Calculated properties

1. pristine Mo(110), band of the Mo-C stretch of C bonded to three Mo and O (one mode per cell) at the reacting site after the step CoCp(CO)2 → Co(C5H5)(CO)* + CO*, cell area 1.1 nm²: rev-vdW-DF2 (remark: the product may have lower forms) average length of the bonds undergoing the stretching vibration 2.190 Å
2. α-cristobalite SiO₂(101) surface with 4.9 single silanol groups per nm², band of the C-O stretch of CO bonded to Ru (the lower in wavenumber of 2 such; one mode per cell) at the reacting site before the step O-Ru(C5H5)(CO)2* + H2O → O-Ru(OH)(CO)2* + CpH (earlier: RuCpEt(CO)2 binds at O-H and loses Et as C2H6), cell area 1.6 nm²: rev-vdW-DF2 average length of the bonds undergoing the stretching vibration 1.160 Å
3. otherwise H-covered Si(110), band of the Si-Cl stretch of Cl bonded to Si (one mode per cell) at the reacting site before the step Cl* + H* → HCl(g) (at two bonded surface atoms (Si-Cl and Ge-H)), 1.3 nm² cell: r2SCAN+rVV10 average length of the bonds undergoing the stretching vibration 2.087 Å, bond-parallel Cartesian force constant k∥ between the two bonded atoms 12.8 eV/Å²
4. β-Si₃N₄(0001) with NH₂ and NH coverages of 6.0 and 6.0 nm⁻², band of the antisymmetric N-H stretch of weakly hydrogen-bonded NH2 bonded to Hf and Si (the lower in wavenumber of 2 such; one mode per cell) at the reacting site after the step N-HfCl2(NH2)* + NH3 → N-HfCl(NH2)2* + HCl (earlier: HfCl4 binds at N-H and loses Cl as HCl, then NH3 replaces the grafted group's Cl with NH2, releasing HCl), cell area 1.5 nm²: r2SCAN+rVV10 (remark: the product may have lower forms) average length of the bonds undergoing the stretching vibration 1.015 Å, bond-parallel Cartesian force constant k∥ between the two bonded atoms 40.2 eV/Å², H···N hydrogen-bond length 2.27 Å
5. amorphous InGaZnO4 with 6.9 OH per nm², band of the Ga-O stretch of O bonded to Ga and W (mixed with the W-O stretch of O bonded to Ga and W; one mode per cell) at the reacting site after the step O-H* + O-WF5* → (O)2WF4* + HF (earlier: WF6 binds at O-H and loses F as HF), 1.2 nm² cell: GGA-PBEsol (remark: one small patch, and a learned potential made the glass; the product may have lower forms) average length of the bonds undergoing the stretching vibration 1.843 Å
6. pristine Ru(0001), band of the C-H stretch of CH bonded to two C and two Ru (one mode per cell) at the reacting site after the step RuCp2 → Ru(C5H5)* + C5H5*, cell area 1.0 nm²: rev-vdW-DF2 (remark: the product may have lower forms) average length of the bonds undergoing the stretching vibration 1.095 Å
7. hydroxylated monoclinic HfO2(001), with 7.6 bridging OH per nm², band of the antisymmetric Hf-O stretch of O bonded to three Hf (mixed with the bend of OH bonded to two Hf; the highest in wavenumber of 3 such; one mode per cell) at the reacting site after the step O-H* + O-HfCl3* → (O)2HfCl2* + HCl (earlier: HfCl4 binds at O-H and loses Cl as HCl; one surface proton had also moved), 1.1 nm² cell: rev-vdW-DF2 (remark: the product may have lower forms) average length of the bonds undergoing the stretching vibration 1.994 Å
8. hydroxylated α-Al₂O₃(0001) surface with 15.3 bridging OH groups per nm², band of the C-H stretch of CH bonded to two C and Ru (4 modes per cell) at the reacting site after the step O-H* + Ru(EtCp)2 → O-Ru(EtCp)* + EtCpH, cell area 1.4 nm²: rev-vdW-DF2 (remark: the product may have lower forms) average length of the bonds undergoing the stretching vibration 1.091 Å